Computed values

We ran DFT-r2SCAN on cotunnite-type ZrO2 [Pnma] (remark: without LO-TO splitting) and found that its highest Γ-point phonon frequency is 691 1/cm. In experiments on ZrO2 (monoclinic, P21/c), the highest zone-centre phonon is 757 cm⁻¹ (highest Raman-active mode, Raman spectroscopy).
We ran DFT-PBEsol on the Zr-Ta-Rh compound Zr2Ta2Rh [#139] and found that its basal-plane ρλ is 7.360 10⁻¹⁶ Ω m², its product of resistivity and electron mean free path along the c direction is 18.10 10⁻¹⁶ Ω m², its Poisson's ratio (Voigt–Reuss–Hill average) is 0.349, its longitudinal acoustic velocity (polycrystalline average) is 4.526 km/s, its aggregate shear-wave velocity VS is 2.181 km/s and its Debye temperature from elastic constants is 277.6 K.
When NaAgIn2Se3Te [#1] is calculated with SevenNet-l3i5 (machine-learned potential), the Hill shear modulus is 8.77 GPa, the E_Hill is 23.73 GPa, the ω_max(Γ) of the simulation cell is 197.0 1/cm, the Poisson's ratio (Voigt–Reuss–Hill average) is 0.353, the longitudinal acoustic velocity (polycrystalline average) is 2.857 km/s and the aggregate shear-wave velocity VS is 1.362 km/s.
We ran r2SCAN+rVV10 on In2PbCl2Br2 [#12] and found that its formation energy per atom is -1.08 eV per atom.